[r²SCAN] La₂SiO₄Se (Pbcm, orthorhombic): G = 50 GPa, elastic modulus = 128 GPa
[r2SCAN+rVV10] Rb₃PS₄ (Pnma, orthorhombic): G = 10 GPa, elastic modulus = 25 GPa